DFT results

RuAl(110)/Pca2_1-Hf<sub>0.5</sub>Zr<sub>0.5</sub>O<sub>2</sub>(001)/RuAl(110) heterostructure under short-circuit boundary conditions, 8 cation planes thick, ordered alloy, CsCl-type RuAl strained to fit the film, abrupt single-domain model, polarization counted from cubic fluorite, with 1/2 N added for each outermost cation at its top interface, at the bottom electrode
functional: LDA on r2SCAN+rVV10 geometries
remark: the same calculation in r2SCAN+rVV10 missed its lab check; includes any change in the interface's bonding
Φ<sub>n</sub>(P away from electrode) − Φ<sub>n</sub>(P toward electrode): -0.07 eV

t-PbZr<sub>0.5</sub>Ti<sub>0.5</sub>O<sub>3</sub>(001) (space group P4mm) between Ir-terminated IrAl(001) electrodes in short circuit, 16 cation planes thick, ending in (Zr,Ti)O2 below and PbO above, ordered alloy, CsCl-type IrAl strained to fit the film, abrupt single-domain model, at the top electrode
functional: PBEsol on r2SCAN+rVV10 geometries
remark: the same calculation in r2SCAN+rVV10 missed its lab check; the electrode is strained by up to 5.7%; sensitive to the k-mesh; carriers spilled into the film in r2SCAN+rVV10, so barriers and fields reflect a pinned band edge, not the interface; includes any change in the interface's bonding
Φ<sub>n</sub>(P away from electrode) − Φ<sub>n</sub>(P toward electrode): 0.18 eV

a shorted capacitor of polar (Pca21) HfO2 (001) between Mo(110) electrodes, 8 cation planes thick, bcc Mo strained to fit the film, abrupt single-domain model, polarization counted from cubic fluorite, with 1 O removed for each outermost cation at its top interface, at the bottom electrode
functional: PBEsol with a finer k-mesh on r2SCAN+rVV10 geometries
remark: the same calculation in r2SCAN+rVV10 missed its lab check; includes any change in the interface's bonding
Φ<sub>n</sub>(P away from electrode) − Φ<sub>n</sub>(P toward electrode): -0.62 eV

shorted capacitor of polar (Pca21) Hf0.5Zr0.5O2 (001) on Ti-ended TiN(111) and under Mo(110), 8 cation planes thick, ordered alloy, rock-salt TiN and bcc Mo strained to fit the film, abrupt single-domain model, polarization counted from cubic fluorite, at the top electrode
functional: spin-polarized r2SCAN+rVV10 on geometries relaxed without spin
remark: the same calculation in r2SCAN+rVV10 missed its lab check; includes any change in the interface's bonding
Φ<sub>n</sub>(P away from electrode) − Φ<sub>n</sub>(P toward electrode): -0.16 eV

NiAl/Ga<sub>0.67</sub>Sc<sub>0.33</sub>N/NiAl stack in short circuit ((0001)-oriented wurtzite film, Al-terminated (001) electrodes), 8 cation planes thick, ordered alloy with zigzag chains of the rarer cation, CsCl-type NiAl strained to fit the film, abrupt single-domain model
functional: RPBE on r2SCAN+rVV10 geometries
remark: the same calculation in r2SCAN+rVV10 missed its lab check; includes any change in the interface's bonding
Φ<sub>n</sub>(P away from electrode) − Φ<sub>n</sub>(P toward electrode): -0.94 eV

a shorted capacitor of polar (Pca21) Hf0.5Zr0.5O2 (001) between W(110) electrodes, 8 cation planes thick, ordered alloy, bcc W strained to fit the film, abrupt single-domain model, polarization counted from cubic fluorite, with Pt in place of the metal of the electrode's first plane at its top interface, at the bottom electrode
functional: RPBE on r2SCAN+rVV10 geometries
remark: the same calculation in r2SCAN+rVV10 missed its lab check; an electrode reconstructed; includes any change in the interface's bonding
Φ<sub>n</sub>(P away from electrode) − Φ<sub>n</sub>(P toward electrode): -0.31 eV

metal-ferroelectric-metal stack of (001)-oriented P4mm PbTiO<sub>3</sub> and Al(001) electrodes at zero bias, 16 cation planes thick, ending in TiO2 below and PbO above, fcc Al strained to fit the film, abrupt single-domain model, at the top electrode
functional: TASK on r2SCAN+rVV10 geometries
remark: the same calculation in r2SCAN+rVV10 missed its lab check; carriers spilled into the film in r2SCAN+rVV10, so barriers and fields reflect a pinned band edge, not the interface; an electrode reconstructed; sensitive to the k-mesh; includes any change in the interface's bonding
Φ<sub>n</sub>(P away from electrode) − Φ<sub>n</sub>(P toward electrode): -0.06 eV

shorted metal-ferroelectric-metal structure of Pca2_1 Hf<sub>0.5</sub>Zr<sub>0.5</sub>O<sub>2</sub>(001) with Ta-terminated TaN(111) as top and bottom electrodes, 8 cation planes thick, ordered alloy, rock-salt TaN strained to fit the film, abrupt single-domain model, polarization counted from cubic fluorite, with 1/2 H added for each outermost cation at its top interface, at the top electrode
functional: RPBE on r2SCAN+rVV10 geometries
remark: the same calculation in r2SCAN+rVV10 missed its lab check; an electrode reconstructed; includes any change in the interface's bonding
Φ<sub>n</sub>(P away from electrode) − Φ<sub>n</sub>(P toward electrode): -0.09 eV

wurtzite AlN(0001) capacitor with short-circuited Cr(111) electrodes, 8 cation planes thick, bcc Cr strained to fit the film, abrupt single-domain model
functional: RPBE on r2SCAN+rVV10 geometries
remark: the same calculation in r2SCAN+rVV10 missed its lab check; an electrode reconstructed; includes any change in the interface's bonding
Φ<sub>n</sub>(P away from electrode) − Φ<sub>n</sub>(P toward electrode): -0.41 eV

zero-bias MIM junction of FE Hf<sub>0.5</sub>Zr<sub>0.5</sub>O<sub>2</sub>(001) (Pca2_1) with Mo(110) on both sides, 8 cation planes thick, ordered alloy, bcc Mo strained to fit the film, abrupt single-domain model, polarization counted from cubic fluorite, with 1/2 O removed and 1/2 N added for each outermost cation at its top interface, at the top electrode
functional: PBEsol on r2SCAN+rVV10 geometries
remark: the same calculation in r2SCAN+rVV10 missed its lab check; includes any change in the interface's bonding
Φ<sub>n</sub>(P away from electrode) − Φ<sub>n</sub>(P toward electrode): 0.01 eV

zero-bias MIM junction of FE ZrO<sub>2</sub>(111) (Pca2_1) with Ru(0001) on both sides, 6 cation planes thick, hcp Ru strained to fit the film, abrupt single-domain model, polarization counted from cubic fluorite, with 1/2 O removed and 1/2 N added for each outermost cation at its top interface, at the top electrode
functional: TASK on r2SCAN+rVV10 geometries
remark: the same calculation in r2SCAN+rVV10 missed its lab check; includes any change in the interface's bonding
Φ<sub>n</sub>(P away from electrode) − Φ<sub>n</sub>(P toward electrode): 0.11 eV

shorted metal-ferroelectric-metal structure of Pca2_1 Hf<sub>0.5</sub>Zr<sub>0.5</sub>O<sub>2</sub>(001) with Ti-terminated TiN(111) as top and bottom electrodes, 8 cation planes thick, ordered alloy, rock-salt TiN strained to fit the film, abrupt single-domain model, polarization counted from cubic fluorite, with 1/2 N added for each outermost cation at its top interface, at the top electrode
functional: spin-polarized r2SCAN+rVV10 on geometries relaxed without spin
remark: the same calculation in r2SCAN+rVV10 missed its lab check; a band edge is near the Fermi level in r2SCAN+rVV10, so carriers may spill into the film; electrons in the film probably pin an interface's barrier; includes any change in the interface's bonding
Φ<sub>n</sub>(P away from electrode) − Φ<sub>n</sub>(P toward electrode): 0.90 eV

NiAl/Zn<sub>0.67</sub>Mg<sub>0.33</sub>O/NiAl stack in short circuit ((0001)-oriented wurtzite film, Al-terminated (001) electrodes), 8 cation planes thick, ordered alloy with zigzag chains of the rarer cation, CsCl-type NiAl strained to fit the film, single domain
functional: PBEsol with a finer k-mesh on r2SCAN+rVV10 geometries
remark: the same calculation in r2SCAN+rVV10 missed its lab check; an interface reacted; sensitive to the k-mesh; carriers spilled into the film in r2SCAN+rVV10, so barriers and fields reflect a pinned band edge, not the interface; includes any change in the interface's bonding
Φ<sub>n</sub>(P away from electrode) − Φ<sub>n</sub>(P toward electrode): -0.36 eV

a shorted capacitor of wurtzite Al0.67Sc0.33N (0001) between Mo(110) electrodes, 8 cation planes thick, ordered alloy with zigzag chains of the rarer cation, bcc Mo strained to fit the film, abrupt single-domain model, with Hf in place of all the outermost cations at its top interface, at the bottom electrode
functional: LDA on r2SCAN+rVV10 geometries
remark: the same calculation in r2SCAN+rVV10 missed its lab check; includes any change in the interface's bonding
Φ<sub>n</sub>(P away from electrode) − Φ<sub>n</sub>(P toward electrode): -0.49 eV

CoSi<sub>2</sub>/Zn<sub>0.67</sub>Mg<sub>0.33</sub>O/CoSi<sub>2</sub> stack in short circuit ((0001)-oriented wurtzite film, Si-terminated (111) electrodes), 8 cation planes thick, ordered alloy with zigzag chains of the rarer cation, fluorite-type CoSi2 strained to fit the film, single domain
functional: PBEsol on r2SCAN+rVV10 geometries
remark: the same calculation in r2SCAN+rVV10 missed its lab check; an electrode reconstructed; an interface reacted; a band edge is near the Fermi level in r2SCAN+rVV10, so carriers may spill into the film; includes any change in the interface's bonding
Φ<sub>n</sub>(P away from electrode) − Φ<sub>n</sub>(P toward electrode): -0.31 eV

VN/Al<sub>0.86</sub>Sc<sub>0.14</sub>N/VN stack in short circuit ((0001)-oriented wurtzite film, V-terminated (111) electrodes), 8 cation planes thick, ordered alloy with zigzag chains of the rarer cation, rock-salt VN strained to fit the film, abrupt single-domain model
functional: r2SCAN+rVV10
remark: this method missed its lab check; includes any change in the interface's bonding
Φ<sub>n</sub>(P away from electrode) − Φ<sub>n</sub>(P toward electrode): -0.97 eV
effective screening length of the metal–ferroelectric interface: -0.033 Å